| formula | functional | remark | static dielectric constant |
|---|---|---|---|
| amorphous Si$_{22.7}$B$_{9.2}$La$_{3.5}$O$_{64.5}$ | DFT (r2SCAN) | a learned potential made the glass | 5.250 |
| amorphous Si$_{27.2}$Y$_{10.2}$Al$_{2}$O$_{36.4}$N$_{24.2}$ | DFT (r2SCAN) | a learned potential made the glass | 10.050 |
| amorphous germanium-silicon-tellurium-selenium (36 at.% Ge, 27 at.% Si, 21 at.% Te and 16 at.% Se) | DFT (r2SCAN) | a learned potential made the glass | 15.962 |
| amorphous Sn$_{24.2}$Mg$_{5}$W$_{4.4}$O$_{66.4}$ | DFT (r2SCAN) | a learned potential made the glass | 15.044 |
| amorphous Si$_{18.5}$Li$_{10.1}$Al$_{8.5}$B$_{3.2}$O$_{59.7}$ | DFT (r2SCAN) | a learned potential made the glass | 5.600 |
| amorphous Si86Y14 oxynitride with 72% N | DFT (r2SCAN) | a learned potential made the glass | 9.197 |
| amorphous Ta$_{21.4}$Y$_{5.2}$Ti$_{2.5}$Si$_{1.5}$O$_{69.4}$ | DFT (r2SCAN) | a learned potential made the glass | 17.186 |
| amorphous Ta$_{5.2}$Ti$_{3.9}$Te$_{23.4}$O$_{67.5}$ | DFT (r2SCAN) | a learned potential made the glass | 26.890 |
| amorphous Ge$_{2}$SbSe$_{2}$ | DFT (r2SCAN) | a learned potential made the glass | 24.454 |
| amorphous Ta$_{18.8}$Hf$_{8}$Y$_{4}$O$_{69.1}$ | DFT (r2SCAN) | a learned potential made the glass | 16.614 |
| amorphous Al$_{24}$Hf$_{18.1}$O$_{28.9}$N$_{28.9}$ | DFT (r2SCAN) | a learned potential made the glass | 17.023 |
| amorphous B$_{0.59}$C$_{0.289}$N$_{0.12}$:H (17 at.% H, 2.634 g/cc) | DFT (r2SCAN) | a learned potential made the glass | 13.223 |
| amorphous Si$_{23.8}$B$_{7.5}$Zr$_{4.3}$O$_{58.7}$N$_{5.8}$ | DFT (r2SCAN) | a learned potential made the glass | 4.902 |
| amorphous Si$_{37.5}$Ba$_{4.6}$O$_{14.5}$N$_{43.4}$ | DFT (r2SCAN) | a learned potential made the glass | 8.827 |
| amorphous Si$_{21.9}$Ca$_{14.2}$La$_{4.5}$O$_{49.4}$N$_{10.1}$ | DFT (r2SCAN) | a learned potential made the glass | 10.855 |
| amorphous boron-nitrogen (59 at.% B and 41 at.% N, 3.486 g/cc) | DFT (r2SCAN) | a learned potential made the glass | 10.507 |